Computed values

DD-PBE0 on HSE06 geometries gives a Sc–Ti defect pair (Sc(Hf)–Ti(Hf)) in ferroelectric orthorhombic HfO2 (charge 0, spin 1/2, about C1 symmetry, nucleus: O with 1 Ti at 2.03 Å, 1 Hf at 2.30 Å and 1 Sc at 2.38 Å, with the most spin) (remark: a lower, rearranged state exists; the electron may be partly the host's own) an a_iso(¹⁷O) of -45.7 MHz, a ¹⁷O dipolar hyperfine coupling T (A∥ = a_iso + 2T) of -122 MHz, a ¹⁷O quadrupolar coupling constant CQ of -13.1 MHz and a ∫(ρ↑ − ρ↓) dV over the atom's Voronoi cell of 0.813 electrons.